First-principles data

ordered MgSi0.5Ge0.5O3 [R3, no. 146] | GGA-PBE | mean electron effective mass 0.39 m_e
Cu2 Mn1 S4 Si1 [Pmn21, no. 31] | GGA-PBE | mean electron effective mass 1.42 m_e
Ge4 Se3 Sn2 Te3 [Cm, no. 8] | rev-vdW-DF2 (remark: doubtful: the gap is so narrow that the bands may be inverted) | mean electron effective mass 0.19 m_e
thorium silicate [I41/amd, no. 141] | LAK (remark: doubtful) | mean electron effective mass 3.56 m_e
ordered PbSe0.125S0.875, 2D slab | revTPSS | mean electron effective mass 0.16 m_e
Al1 In1 N7 Sc4 Y1 [Imm2, no. 44] | GGA-PBE | mean electron effective mass 0.31 m_e
As1 B6 N3 P2 [P31m, no. 157] | rev-vdW-DF2 (remark: doubtful) | mean electron effective mass 0.49 m_e
ordered Mg0.5Cd0.25Zn0.25O [Pm, no. 6] | GGA-PBEsol | mean electron effective mass 0.24 m_e
SnPbZrTiO6 [Pmm2] | LDA+U | mean electron effective mass 0.30 m_e
ordered InSe0.5S0.5 [P-3m1, no. 164], 2D slab, 1-layer-thick film | PBE+D3(BJ) | mean electron effective mass 0.21 m_e
Cu2ScInW4O16 [C2] | r2SCAN meta-GGA (remark: doubtful) | mean electron effective mass 2.88 m_e
CdPb2Cl6 [P-31m] | GGA-PBEsol | mean electron effective mass 0.38 m_e
Be2 O5 Zn3 [Imm2, no. 44] | GGA-PBEsol | mean electron effective mass 0.31 m_e
YGaAl2O6 [R3] | DFT-LDA | mean electron effective mass 0.37 m_e
Al1 As2 Ga4 In1 P4 [Cm, no. 8] | GGA-PBE | mean electron effective mass 0.10 m_e
GaAlIn2O6 [R3] | GGA-PBEsol | mean electron effective mass 0.23 m_e
lead selenide [Cmcm, no. 63], 2D slab, 2-layer slab | GLLB-SC | mean electron effective mass 0.15 m_e
YLuCl6 [C2] | LDA (VWN) (remark: doubtful) | mean electron effective mass 1.16 m_e
N8 Si3 Zr3 [Pm, no. 6] | DFT-LDA (remark: doubtful) | mean electron effective mass 1.00 m_e
InGa3P3As [P1] | GGA-PBEsol | mean electron effective mass 0.07 m_e
3R-molybdenum diselenide, 2D slab, 2-layer slab | optB88-vdW | mean electron effective mass 0.56 m_e
AlGaS3 [R3c] | PBE+D3(BJ) | mean electron effective mass 0.19 m_e
CuGaW2O8 [C2/c] | r2SCAN meta-GGA | mean electron effective mass 1.83 m_e
CsRbI2 [R-3m] | GGA-PBE | mean electron effective mass 0.35 m_e
C1 Si22 Sn1 [Amm2, no. 38] | r2SCAN meta-GGA | mean electron effective mass 0.27 m_e
As1 Bi1 Se2 Te1 [R3m, no. 160], 2D slab, 3-layer slab | PBE+D3(BJ) | mean electron effective mass 0.09 m_e
ordered InTe0.25Se0.5S0.25 [Pm, no. 6] | PBEsol+D3(BJ) | mean electron effective mass 0.08 m_e
As3 B12 Bi1 P6 Sb2 [Pm, no. 6] | r2SCAN meta-GGA | mean electron effective mass 0.30 m_e
ordered MoTe0.25S0.75Se, 2D slab | DFT-LDA | mean electron effective mass 0.53 m_e
CaSn3Ta4O14 [R-3m] | SCAN | mean electron effective mass 0.85 m_e
GeSiO4 [I41md] | TPSS | mean electron effective mass 0.34 m_e
ordered CdZnSn0.5Ge0.5O4 [Pmm2, no. 25] | mBJ | mean electron effective mass 0.31 m_e